Computed values

r2SCAN ΔSCF on r2SCAN+rVV10 geometries gives a Cl atom (bonded to 3 Mo of the surface; one of 3 alike) of reacted Si(nPr)Cl3 (split into C3H7Si (on Mo) and 3 × Cl (on Mo)) on adsorbate-free Mo (110) facet (coverage 0.89 per nm²) (remark: its lab check passed, but had no case like this; other products may be lower) a Cl 2p3/2 binding energy (referenced to the Fermi level, calibrated to one measured line) of 199.26 eV.
ωB97M-V//ωB97X-D3(BJ) predicts that gaseous Mo(CO)5(N2) (name: pentacarbonyl(dinitrogen)molybdenum) (remark: not checked against measurements; far from the other functionals) has an adiabatic IP of 7.74 eV.
HSE06 gives the (V_N–V_B) defect complex in c-boron nitride (in its lowest form at each charge) (remark: not checked against measurements) a defect level E(-1/-2) − Ev, hydrostatic strain with ΔV/V₀ = -1.5% of 2.898 eV, a defect level E(-1/-2) − Ev, hydrostatic strain with ΔV/V₀ = +1.5% of 2.833 eV, a defect level (-1/-2) above Ev with +2% biaxial strain in the (001) plane, in the energetically preferred orientation of 2.680 eV, a (-1/-2) charge transition level above the VBM at -1% strain under uniaxial stress along [110], most favorable defect orientation of 2.890 eV and a (-1/-2) charge transition level above the VBM at +1% strain under uniaxial stress along [110], most favorable defect orientation of 2.829 eV.
LC-ωPBE-D3(BJ)/SMD//B3LYP-D4 predicts that the aqueous cleavage of the Si-O bond of Si(OH)F2-OSiH3 (a cluster model of SiO2) by F⁻ (2 further explicit waters, etchant at 1 mol/L, associative path) (remark: this method missed its lab check) has a ΔG‡ at 25 °C (maximum rise in G from the reactants or any prior minimum) of 70.0 kJ/mol and a base-10 logarithm of the per-bond Eyring rate in s⁻¹ at 25 °C and an etchant concentration of 1 mol L⁻¹ of 0.5.
one-shot HSE06 on r2SCAN+rVV10 orbitals and geometries gives a Pca2_1 ZrO2 (011) slab in vacuum (8 cation layers) (polar axis c, 1×2 cell, with 3 × (OH⁻ added on the positive face and H⁺ added on the negative face) per 76 Å² cell) (remark: not checked against measurements; includes the effect of the field from its faces' net charge; it may have no barrier to the lower form; rough, as the bare film leaves this phase; only metastable) an E_ads per charge pair put on the faces of the bare film by taking up H2O (negative if favourable) of -0.877 eV.
r2SCAN+rVV10 gives the etch step (*O)3SiBr + H2O(g) → (*O)2SiBr(OH) + *OH (H2O breaking the Si-O back bond) on single-silanol-terminated (101) surface of α-cristobalite SiO2 with a hydroxyl density of 4.9 nm⁻² (1.63 nm² cell) (remark: not checked against measurements) an energy change on adsorption of the intact reactant (negative if bound) of -0.65 eV, an energy change on forming the product from the separated reactants of 0.93 eV and an E(product) − E(separated reactants) at the best site found of -0.19 eV.
transition-state theory on r2SCAN+rVV10 gives the reaction GaCl3(g) + H* → GaCl2* + HCl(g) (exchange with a surface group; the two bonds swap partners) at a surface Si atom on H-covered Si(110) (1.25 nm² cell) (remark: not checked against measurements; a higher saddle may lie on the way; other bonds change too) a log10 of the rate constant in s⁻¹ from the adsorbed state at 800 °C of 6.6 and a log10 of the rate constant in s⁻¹ from the adsorbed state at 1000 °C of 7.6.
transition-state theory on rev-vdW-DF2//r2SCAN+rVV10 predicts that the reaction Ru(dmbd)(CO)3 → Ru(CO)3* + dmbd* (Ru(dmbd)(CO)3 = tricarbonyl(2,3-dimethylbutadiene)ruthenium) at a full inhibitor layer of butylphosphonic acid (bound by BuPO3H2 → PC4H10O3* + ½ H2; 5.6 per nm²) on bare TiN(100) (1.78 nm² cell, gas at 10 Pa) (remark: not checked against measurements; a structure isn't fully relaxed; a surface atom is drawn up, over an unknown barrier; from a constrained structure, not a true saddle; its electronic state is in doubt; the final products' energy is unknown; the inhibitors move aside, over an unknown barrier; with estimated vibrations) has a log10(net TOF / s⁻¹) at 150 °C, without competing reactions of -116.8, a log10(net TOF / s⁻¹) at 250 °C, without competing reactions of -95.1 and a log10(net TOF / s⁻¹) at 350 °C, without competing reactions of -80.4.